Computed values

Ni6SiSb (space group P4/mmm) by DFT-r2SCAN => D(E_F) with spin-orbit interaction 0.46 per eV per atom
Ca2Ir2Pt (space group Immm) by DFT-r2SCAN => D(E_F) with spin-orbit interaction 0.44 per eV per atom, cohesive energy per atom with spin-orbit coupling (SOC) 5.04 eV/atom
SbZn2Zr (space group I-4m2) by DFT-r2SCAN => D(E_F) with spin-orbit interaction 0.33 per eV per atom
Ti3WIr2 (space group P4/mmm) by DFT-r2SCAN => D(E_F) with spin-orbit interaction 0.63 per eV per atom, cohesive energy per atom with spin-orbit coupling (SOC) 6.39 eV/atom
Co2FePt8 (space group C2/m) by DFT-r2SCAN => D(E_F) with spin-orbit interaction 0.79 per eV per atom, cohesive energy per atom with spin-orbit coupling (SOC) 5.15 eV/atom
Mg2MnN4Re (space group I-42m) by DFT-r2SCAN => D(E_F) with spin-orbit interaction 0.27 per eV per atom
AlMg6Sn (space group Amm2) by DFT-r2SCAN => D(E_F) with spin-orbit interaction 0.35 per eV per atom
La6Ir2AsSe3 (space group C2/m) by r2SCAN+rVV10 => D(E_F) with spin-orbit interaction 0.41 per eV per atom
MgPt5Si (space group P4/mmm) by DFT-r2SCAN => D(E_F) with spin-orbit interaction 0.59 per eV per atom, cohesive energy per atom with spin-orbit coupling (SOC) 5.24 eV/atom
As4Ca3CuPt3 (space group Pmmm) by DFT-r2SCAN => D(E_F) with spin-orbit interaction 0.24 per eV per atom
BaIrO4Sr (space group I4mm) by DFT-r2SCAN => D(E_F) with spin-orbit interaction 0.37 per eV per atom
Cd3La2Sn3 (space group Pmmm) by DFT-r2SCAN => D(E_F) with spin-orbit interaction 0.49 per eV per atom
AgHfNi4 (space group F-43m) by DFT-r2SCAN => D(E_F) with spin-orbit interaction 0.62 per eV per atom
FeK3O9Te2 (space group P-3m1) by r2SCAN+U => D(E_F) with spin-orbit interaction 0.03 per eV per atom
CaGa12Pt6 (space group R-3m) by DFT-r2SCAN => D(E_F) with spin-orbit interaction 0.17 per eV per atom
Ca2Au3Zn4Al (space group P-4m2) by DFT-r2SCAN => D(E_F) with spin-orbit interaction 0.44 per eV per atom
AuTa5 (space group Cmmm) by DFT-r2SCAN => D(E_F) with spin-orbit interaction 0.91 per eV per atom
Ag2AuCl8Pd (space group P-1) by r2SCAN+rVV10 => D(E_F) with spin-orbit interaction 0.43 per eV per atom
AgPt9Sn2 (space group P4/mmm) by DFT-r2SCAN => D(E_F) with spin-orbit interaction 0.73 per eV per atom
AuCuSe4Tl2 (space group I-4) by r2SCAN+rVV10 => D(E_F) with spin-orbit interaction 0.05 per eV per atom
Au12MnZn3 (space group P-6m2) by DFT-r2SCAN => D(E_F) with spin-orbit interaction 0.29 per eV per atom
Sc12Cu5Sn (space group Immm) by DFT-r2SCAN => D(E_F) with spin-orbit interaction 0.63 per eV per atom
AsBa2Ge3Pt4 (space group P-4m2) by DFT-r2SCAN => D(E_F) with spin-orbit interaction 0.51 per eV per atom
Bi2In8Rh (space group Cm) by DFT-r2SCAN => D(E_F) with spin-orbit interaction 0.45 per eV per atom
AuTaTi (space group P4/nmm) by DFT-r2SCAN => D(E_F) with spin-orbit interaction 0.86 per eV per atom
Y4AuGaO (space group Cmcm) by DFT-r2SCAN => D(E_F) with spin-orbit interaction 0.13 per eV per atom
Ag2BaSb2 (space group I4/mmm) by r2SCAN+rVV10 => D(E_F) with spin-orbit interaction 0.36 per eV per atom
FeIr4Ru3 (space group C2/m) by DFT-r2SCAN => D(E_F) with spin-orbit interaction 0.89 per eV per atom, cohesive energy per atom with spin-orbit coupling (SOC) 6.08 eV/atom
Au4Ba2Ga3Si (space group P-4m2) by DFT-r2SCAN => D(E_F) with spin-orbit interaction 0.55 per eV per atom
ZrW2 (space group Fd-3m) by DFT-r2SCAN => D(E_F) with spin-orbit interaction 0.42 per eV per atom, cohesive energy per atom with spin-orbit coupling (SOC) 7.05 eV/atom
Ca3Ge2Ir2 (space group Pbcm) by DFT-r2SCAN => D(E_F) with spin-orbit interaction 0.32 per eV per atom
Bi2F11Mn (space group C2/c) by r2SCAN+U => D(E_F) with spin-orbit interaction 0.12 per eV per atom